Simulation summary

| Compound | System | Method | Remark | Δz(t = 259.3 fs) of the outgoing fragment [Å] |
|---|---|---|---|---|
| F-modified hydroxylated m-HfO<sub>2</sub>(-111) (2.3 terminal + 2.3 bridging OH/nm², 3.1 OH/nm² replaced by F) | recoil ejection of HfF from the surface, kick along the outward normal to the group HfF as a whole with ligands that it shared with its neighbours, which has 6 Hf-O and 1 F-Hf bonds to the surface and whose Hf lies 2.66 Å below the highest atom, 1.31 nm² cell at 0 K, one trajectory after a recoil of 22.49 eV, the departing fragment being the kicked atoms with any ligands that hung on them, less any that have broken away | r2SCAN molecular dynamics | may be off, as the trajectory didn't conserve energy well | 6.51 |